First-principles data

Crystal & Case & Functional & Remark & Reaction Gibbs energy Δ$_r$G at 300 °C and 1 bar [kJ/mol] & Reaction Gibbs energy Δ$_r$G at 400 °C and 1 bar [kJ/mol] \\
\hline
gas-phase reaction HCl + SiF(OSiH3)3 → HF + SiCl(OSiH3)3 & second reactant: a molecular model of a fluoride; surface modeled: silica & ωB97M-V//ωB97X-D3(BJ) & not checked against measurements & 50.2 & 50.2 \\